formula	symmetry	system	theory	E$_{vac}$ − E$_{VBM}$ [eV]
(10$\bar{1}$0) wurtzite magnesium telluride surface	P6$_3$mc, #186	8.0 Å thick	LDA	6.12
SrH$_2$ (strontium hydride)	Fm$\bar{3}$m, #225	(111) surface plane, 10.2 Å thick	HSE06@PBE	4.78